Task: estimate the rev-vdW-DF2 result for the band of the bend of OH bonded to three La (the highest in wavenumber of 4 such; one mode per cell) at the reacting site after the step O-H* + O-HfCl3* → (O)2HfCl2* + HCl (earlier: HfCl4 binds at O-H and loses Cl as HCl) on hydroxylated h-La2O3(0001) (10.0 OH nm⁻²) (1.2 nm² cell) (remark: not checked against measurements; one of several forms of this termination; the product may have lower forms).
Answer: infrared intensity I_⊥ (per cell, field perpendicular to the surface plane) 0.8 km/mol

Task: estimate the RPBE result for molybdenum diffusing along a symmetric Σ3 (112)[1-10] tilt grain boundary in BCC tungsten (remark: the same calculation in r2SCAN missed its lab check).
Answer: energy barrier for migration along [1-10] of the pair formed by Mo on a W site and a W vacancy 1.56 eV and energy barrier for migration along [11-1] of the pair formed by Mo on a W site and a W vacancy 1.36 eV

Q: What does harmonic transition-state theory on rev-vdW-DF2 give for SiHCl3(a) → SiCl3(a) + H(a) on Si-terminated Mo3Si(110) predosed to a coverage of 14.8 F atoms/nm² (1.35 nm² cell) (remark: this method missed its lab check on clean surfaces' barriers; the surface itself rearranges; the layer rearranges into a higher form than its reference, and a lower one may exist; the layer rearranges into a lower form than its reference; the layer has a lower arrangement that the search missed; counts from the reactant's rearranged layer; the top may be too high, as its layer is in a higher form than the reactant's; may include a further rebuilding of the surface; the barrier may be too low, as DFT didn't follow the whole path)?
A: The log10 of the reverse rate constant in s⁻¹ at 300 °C, per site at unit coverages is 0.5.

Q: What does HISS give for Ga on In's site next to a vacancy of In in bixbyite In2O3 in Ia-3 (on the In site with 6 O neighbours at a mean 2.19 Å and the In site with 6 O neighbours at a mean 2.19 Å, net spin 1 μB at charge 0 and 0 μB at charge -1) (remark: the host also self-traps holes; from an extrapolated curve; such barriers missed their lab check, and real ones can be far lower)?
A: The classical activation energy for hole capture at charge -1, from the CC diagram is 0.24 eV.

Q: What does rev-vdW-DF2 give for the reaction Sc(N(CH3)2)3* → Sc(CH3NCH2)(N(CH3)2)2* + H* on Al/Sc-terminated Al3Sc(111) precovered with 6.9 CH3 per nm² (2.03 nm² cell) (remark: this method missed its lab check on clean surfaces' barriers; it binds differently on the clean surface)?
A: The E_TS(covered) − E_TS(clean), both relative to the gas phase is 2.09 eV.

Task: estimate the r2SCAN+rVV10 result for the etch step (*Ge)GeF3 + HF(g) → *GeH + GeF4(g) (HF breaking the last Ge-Ge back bond; once the site has reacted with 2 F2) on F/Ge(110) at a coverage of one F on every top-layer Ge atom (1.36 nm² cell) (remark: this method missed its lab check on barriers; may include the relief of strain in an etched pit; other bonds change too).
Answer: reverse barrier from the adsorbed products 2.29 eV

Task: estimate the r2SCAN molecular dynamics result for the recoil ejection of H from the surface of diamond(100)-(2×1), with one H on each dimer atom (kick along the outward normal to the H atom, which has 1 H-C bond to the surface and is outermost, 1.01 nm² cell at 0 K, one trajectory after a recoil of 4.908 eV).
Answer: H kinetic energy perpendicular to the surface at 1.88 fs 3.19 eV, H kinetic energy perpendicular to the surface at 4.46 fs 1.34 eV, H kinetic energy perpendicular to the surface at 8.46 fs 0.59 eV and H kinetic energy perpendicular to the surface at 14.17 fs 0.31 eV

Q: What does PBEsol ΔSCF on r2SCAN+rVV10 geometries give for a C atom (bonded to H, 2 C and Co; one of 5 alike) of intact adsorbed CoCp(CO)2 on bare CoSi2(111), ending in a Si-Co-Si trilayer (coverage 0.91 per nm²) (remark: not checked against measurements; partly dissociated, with a bond stretched by over 18%)?
A: The core-level C 1s binding-energy shift (relative to C bonded to H, 2 C and Co in gaseous CoCp(CO)2, after adding the adsorbate-free surface's work function) is -1.10 eV.

Task: estimate the HSE result for a Ca_Al-Ti_Al pair in AlN (charge +1, spin 1/2, about C1 symmetry, nucleus: Al with 4 N at 1.85 to 1.90 Å, 1.9 Å from the atom with the most spin, the higher in isotropic coupling's size of 2 such).
Answer: aluminum-27 nuclear quadrupole coupling eQV_zz/h 6.47 MHz, asymmetry of the EFG tensor 0.80, integrated spin magnetization in the atom's Voronoi volume -0.005 electrons, l = 0 projected spin population in the atom's PAW sphere -0.003 electrons, p-orbital spin population in the atom's PAW sphere -0.006 electrons and integrated d spin density inside the atomic PAW sphere 0.003 electrons

Q: What does r2SCAN on HSE06 geometries give for Ga on Si's site next to O on C's site in 4H-SiC in P63mc (4H polytype, charge 0, spin 1/2, on the hexagonal site of Si and the quasi-cubic site of C, about C1 symmetry, nucleus: C with 4 Si at 1.88 to 1.89 Å, 4.6 Å from the atom with the most spin)?
A: The integrated spin magnetization in the atom's Voronoi volume is 0.015 electrons.

Q: What does r²SCAN give for substitutional Hf on the Ta site in amorphous TaB2 (mean over sites) (remark: a learned potential made the glass)?
A: The QTAIM charge of Hf is 1.68 e, the Bader volume of Hf is 11.6 Å³, the magnetic moment of Hf is 0 Bohr magnetons and the first-neighbour distance of the Hf atom is 2.28 Å.

Q: What does HSE give for a Nb_Hf-S_O pair in baddeleyite-type HfO2 (charge 0, spin 1/2, on the O site with 3 Hf at a mean 2.08 Å, about C1 symmetry, nucleus: Nb with 6 O at 2.09 to 2.23 Å and 1 S at 2.31 Å, part of the defect and with the most spin) (remark: transition-metal guests' couplings missed their lab check; the orbital term is left out, and may be large)?
A: The anisotropic hyperfine constant b of ⁹³Nb (A∥ = a + 2b) is -90.9 MHz.

Task: estimate the rev-vdW-DF2 result for the band of the antisymmetric Hf-Cl stretch of Cl bonded to Hf (one mode per cell) at the reacting site after the step Ga-O-H* + HfCl4 → Ga-O-HfCl3* + HCl (earlier: GaMe3 binds at O-H and loses Me as CH4, then H2O replaces the grafted group's Me with OH, releasing CH4 (twice)) on low-cristobalite SiO2(101) (single-silanol coverage: 4.9 nm⁻²) (1.6 nm² cell) (remark: the product may have lower forms).
Answer: average interatomic distance in the bonds that stretch 2.373 Å

Q: What does RPBE give for C migration by the interstitial mechanism in Au in Fm-3m (path: the lowest for long-range travel) (remark: the same calculation in PBEsol missed its lab check)?
A: The migration volume ΔV_m = ∂E_m/∂P is -0.9 Å³, the lowest slope of migration energy vs. tensile biaxial strain in the (111) plane among hop orientations is -61 meV/%, the highest slope of migration energy vs. tensile biaxial strain in the (111) plane among hop orientations is 25 meV/% and the change in migration barrier per unit tensile strain, uniaxial stress along [100] is 1 meV/%.

Q: What does TASK give for nitrogen vacancy near the Al2O3/GaN(0001) interface (0.9 Å into the GaN from interface 2, the N face, (000-1), of GaN against Al2O3) (remark: one site in one model; shallow levels aren't counted; includes a wider rearrangement of the stack; the defect moves or rebonds away from this site)?
A: The stable charge state q at E_F = E_V (GaN) is 3 e and the lowest-energy charge state with the Fermi level at the GaN CBM is 1 e.

Q: What does DD-PBE0 on HSE06 geometries give for a Sc_Zr-Y_Zr pair in monoclinic ZrO2 in P2_1/c (charge -1, spin 1/2, about C1 symmetry, nucleus: O with 3 Zr at 2.06 to 2.18 Å, 2.68 Å from the atom with the most spin) (remark: this charge is never the stable one)?
A: The isotropic ¹⁷O hyperfine constant A_iso is -9.28 MHz, the axial component of the ¹⁷O hyperfine tensor, (A∥ − A_iso)/2 is -10.3 MHz, the e²qQ/h for ¹⁷O is 0.89 MHz and the integrated spin magnetization in the atom's Voronoi volume is 0.060 electrons.

Q: What does collision theory for hard spheres 5 Å across give for the gas-phase ligand-exchange reaction NbCl5 + Ga(CH3)3 → Nb(CH3)Cl4 + Ga(CH3)2Cl (remark: not checked against measurements; no saddle was found, and the real rate may be far lower)?
A: The log10 of an upper limit on the rate constant (cm³ molecule⁻¹ s⁻¹) at 100 °C in the high-pressure limit is -9.6, the log10 of an upper limit on the rate constant (cm³ molecule⁻¹ s⁻¹) at 200 °C in the high-pressure limit is -9.6, the log10 of an upper limit on the rate constant (cm³ molecule⁻¹ s⁻¹) at 300 °C in the high-pressure limit is -9.5 and the log10 of an upper limit on the rate constant (cm³ molecule⁻¹ s⁻¹) at 400 °C in the high-pressure limit is -9.5.

Task: estimate the r2SCAN+rVV10 result for an In dangling bond (back-bonded to two As and one O) near the HfO2/In-terminated InAs(001) interface (0.3 Å into the InAs from interface 1, the upper cation-terminated (001) face of InAs against HfO2, total charge 0, reaction: among the atoms of In• + HF, a step that breaks As-In and F-H and forms As-H) (remark: one path at one site in one model; not checked against measurements).
Answer: energy of the final state relative to the initial state -0.38 eV

Task: estimate the optB88-vdW//rev-vdW-DF2 result for SiH3SiH2 adsorbed on Si-terminated TaSi2(10-12) precovered with 7.9 CH3 per nm² (1.53 nm² cell) (remark: the same calculation in rev-vdW-DF2 missed its lab check on clean surfaces; the surface itself rearranges; the layer rearranges into a higher form than its reference, and a lower one may exist; an adsorbed state may be short-lived; the layer has a lower arrangement that the search missed; the clean surface was searched harder than the layer).
Answer: adsorption energy relative to that on the clean surface (positive = destabilized) 0.44 eV

Task: estimate the r2SCAN+rVV10 result for a free-standing (101) slab of tetragonal (P42/nmc) ZrO2 with 6 cation layers (indexed on a 3.6 × 3.6 × 5.2 Å cell, bare, doped with 1 Nb for Zr and 1 N for O per 45 Å² cell, dopants in the middle layers) (remark: not checked against measurements; the k-mesh can miss a band edge).
Answer: ionisation potential referenced to the higher of the two faces' vacuum levels 7.13 eV, surface ionization potential on the side where the vacuum level lies lower 7.06 eV, electron affinity of the surface with the higher vacuum level 3.46 eV, electron affinity χ at the face with the lower vacuum level 3.39 eV and calculated energy gap (counting any surface states) 3.67 eV

Q: What does RPBE on rescaled r2SCAN geometries give for an added argon atom in amorphous Ta2N (in one cell, at the most stable site, with nearby atoms Ta 2.65, Ta 2.84, N 2.88, N 2.89, Ta 2.93, N 3.02, Ta 3.10, Ta 3.13, Ta 3.23 Å away, without zero-point energy) (remark: not checked against measurements; a site's energy may be too low, if the glass itself settled; a most stable site has a host atom moved to another place, and a lower one may have been missed; a learned potential made the glass)?
A: The incorporation energy at the most stable site per atom, relative to Ar gas is 3.02 eV.

Task: estimate the r²SCAN result for an O atom (bonded to 1 Ga and 2 Zn; 2.79 Å from the defect) at interstitial H (charge -1; as a hydroxyl; nearest metals Ga at 2.4 Å, Zn at 2.4 Å, Zn at 2.8 Å, Zn at 3.0 Å and Zn at 3.1 Å) in amorphous Ga-Zn-O with Ga:Zn = 1:5 (remark: such values missed their lab check; a learned potential made the glass; metals trap two of the electrons, and in HSE06 such forms are almost never as stable as charge +1; includes a lasting rearrangement of the glass).
Answer: ¹⁷O quadrupole coupling constant (C_Q) 5.35 MHz and asymmetry η_Q of the quadrupole coupling tensor 0.54

Q: What does rev-vdW-DF2 give for a free-standing 2H-MoSe2 monolayer containing Cl_Se next to V_Se in the opposite Se sublayer (remark: a lower bound, as the guest's own compounds aren't counted; not checked against measurements)?
A: The E_form of the neutral defect, Mo-rich, Cl reference: Cl2 gas is 0.92 eV and the E_form of the neutral defect, Se-rich, Cl reference: Cl2 gas is 2.77 eV.

Task: estimate the r2SCAN+rVV10 result for FE Hf0.5Zr0.5O2(111) (Pca2_1) between (111)-oriented iridium plates with no voltage across them (6 cation planes thick, ordered alloy, fcc Ir strained to fit the film, abrupt single-domain model, polarization counted from cubic fluorite, polarized from bottom to top, with one O vacancy just under cation plane 6 from the bottom (by its place in the cubic fluorite), on a site that is threefold in the bulk, one per 45 Å², neutral cell) (remark: not checked against measurements; the vacancy moved to another sort of site, and these values are for that one).
Answer: shortest vacancy–Zr distance after geometry optimization 2.10 Å, shortest vacancy–O distance after geometry optimization 2.18 Å, shortest vacancy–Ir distance after geometry optimization 1.85 Å and shortest vacancy–Hf distance after geometry optimization 1.98 Å

Task: estimate the HSE06 on r2SCAN geometries result for a Zn atom (bonded to 4 O; 3.79 Å from the defect) at an O vacancy (charge 0; the missing O was bonded to 2 Ga and 1 Zn; nearest metals Ga at 1.7 Å, Ga at 1.7 Å, Zn at 2.8 Å, Ga at 3.2 Å and Ga at 3.3 Å) in amorphous In-Ga-Zn oxide (In:Ga:Zn = 1:3:2) (remark: such values missed their lab check; a learned potential made the glass).
Answer: ⁶⁷Zn NQCC (C_Q) -37.1 MHz

Task: estimate the HSE06 on r2SCAN+rVV10 geometries result for Gd-doped polar orthorhombic HfO2 (Pca2₁) with Gd on 6.25% of cation sites and charge-compensating vacancies on 1.56% of O sites ((001) film at -3% biaxial strain, one quasi-random Hf30Gd2O63 cell, lowest unconstrained path found for polarization reversal in 32 formula units) (remark: not checked against measurements; the path passes a structure below both polar states).
Answer: polarisation switching barrier 25.7 meV per formula unit

Q: What does ωB97M-V//r2SCAN+rVV10 give for the reaction Sn* + 4 F* + 3 Zn(C2H5)2(g) → Sn vacancy + SnF(C2H5)3(g) + 3 ZnF(C2H5)(g) at a top Sn atom (originally bonded to 5 O and 1 F) on rutile SnO2(110) fluorinated to a coverage of 9.3 F atoms/nm² (1.29 nm² cell) (remark: r2SCAN+rVV10 missed its lab check on which materials etch; sensitive to the slab's thickness)?
A: The ΔE_rxn per atom removed (overall reaction) is 4.16 eV.

Q: What does r²SCAN give for H_i defect in amorphous In-W oxide, cation ratio In:W = 5:1 (charge -1, as a hydroxyl whose O is bonded to In at 2.19 Å, In at 2.23 Å, In at 2.30 Å, with the next O 2.29 Å from H) (remark: a learned potential made the glass; this method's wavenumbers just missed their lab check)?
A: The harmonic ν(O-H) is 3760 cm⁻¹, the O–H bond distance is 0.965 Å and the Bader atomic charge of H is 0.59 e.

Q: What does LAK ΔSCF on r2SCAN geometries give for an In atom (neighbours O at 2.07, 2.12, 2.12 and 2.19 Å; H at 1.77 Å; nearest metal Zn at 2.86 Å; 1.77 Å from the defect) at interstitial H (charge -1; as H on metal; nearest metals In at 1.8 Å, Zn at 2.4 Å, Zn at 2.5 Å, In at 2.8 Å and Zn at 3.0 Å) in amorphous 2:1:3 indium-gallium-zinc oxide (remark: not checked against measurements; a learned potential made the glass; usually not the lowest form at this charge; without the cell's charged background, about 0.2 eV higher per unit of positive charge)?
A: The ΔBE(In 3d) relative to the In mean in the defect-free film is -0.35 eV.

Task: estimate the LAK on r2SCAN geometries result for an In atom (bonded to 5 O at 2.06 to 2.42 Å) in amorphous In-Ga oxide (In:Ga = 2:1) (defect-free, quenched sample 5) (remark: such values missed their lab check, which had only other elements; a learned potential made the glass).
Answer: ¹¹⁵In quadrupole coupling C_Q (eQV_zz/h) 258 MHz

Task: estimate the optB88-vdW//rev-vdW-DF2 result for the dissociation of adsorbed SiH3CH3 into adsorbed SiH2CH3 and H on Co/Si-terminated CoSi(100) with 8.5 preadsorbed Cl atoms per nm² (1.17 nm² cell) (remark: not checked against measurements; the surface itself rearranges; the layer rearranges into a higher form than its reference, and a lower one may exist).
Answer: energy change of the surface reaction, each species adsorbed on its own 0.67 eV

Q: What does r2SCAN+rVV10//rev-vdW-DF2 give for the reaction Rh(EtCp)(chd)* → Rh(EtCp)* + chd* on Rh(100) (chd: 1,3-cyclohexadiene) (remark: this method puts whole depositions too far uphill)?
A: The energy change of the surface reaction, each species adsorbed on its own is -2.88 eV.